compound	space group	theory	Fermi-level density of states [per eV per atom]
LiAc2Pt4Si3 (lithium actinium platinum silicide)	P-4m2, #115	r²SCAN	0.50